* Sr2GaSbO6 in No. 225, element: O, temperature: 1200, vacancies: 2: PET-MAD, by classical dynamics O diffusion activation energy Ea (2% of O sites vacant, MD with a universal MLIP) 0.62 eV